Calculated properties

At the DFT-r2SCAN level, the (011) surface of CaPd3P (Aea2) (terminated by P over CaPd) shows a work function of 3.70 eV.

According to DFT-r2SCAN, the (102) surface of Cu2GaAlSe4 (I-42m) (terminated by Cu2GaAlSe4 over Cu2GaAlSe4) has a tensile surface stress averaged over directions of 0.6 N/m.

At the DFT-r2SCAN level, the (11-20) surface of Sr7Hf(BO3)6 (R-3) (terminated by O over a half-occupied layer of Sr and Sr) shows an outer atoms move out from slab middle (O) of -0.12 Å.

At the DFT-r2SCAN level, the (101) surface of Mg5Rh4Au (P4/mmm) (terminated by MgRh over MgRh and MgAu) shows a work function of 3.67 eV.

At the DD-RSH-CAM level, F on Te's site in Al2SiTe (I-42d) shows a transition level above valence band (+1/-1) of 1.12 eV and a transition level below conduction band (+1/-1) of 0.53 eV.

At the DFT-HSE06 level, a random substitutional alloy of Cu2CdSiSe2S2 (Pmn21) shows a theoretical band gap with spin-orbit coupling of 1.91 eV and a theoretical gap bowing of 0.14 eV.

According to DD-RSH-CAM, a substitutional chlorine impurity at the oxygen site in strontium dialuminate (C2/c) (site 4e at 0 0.47 0.25) has a transition level above valence band (+1/-1) of 7.28 eV and a transition level below conduction band (+1/-1) of 0.77 eV.

At the DFT-r2SCAN level, RuRhZnSn (F-43m) shows a states at Fermi level with spin-orbit coupling of 0.28 per eV per atom.

At the r²SCAN+rVV10 level, the (1-10) surface of C7H12Li2O11S (P-1) (terminated by Li over O and H) shows a tensile surface stress averaged over directions of -0.1 N/m.

At the r²SCAN with HSE06 band edges level, a substitutional indium impurity at the zinc site in CuZn2AlS4 (I-42m) shows a unpaired electrons (charge +1) of 0.00, a unpaired electrons (charge 0) of 1 and a unpaired electrons (charge -1) of 0.00.

According to r²SCAN with HSE06 band edges, a vacant germanium site in Cu2CdGeSe2S2 (Fmm2) has a zero phonon line (electron capture at charge +2) of 0.78 eV, a relaxation energy (electron capture at charge +2) of 0.28 eV, a mean phonon energy (electron capture at charge +2) of 23 meV, a lower bound on the Huang Rhys factor (electron capture at charge +2) of 12.5, a classical barrier to nonradiative capture (electron capture at charge +2) of 0.21 eV and an emission peak if radiative (electron capture at charge +2) of 0.49 eV.

According to r²SCAN+rVV10, the (110) surface of In2GeSe4 (C2/m) (ending in Se over In) has a tensile surface stress averaged over directions of -0.3 N/m.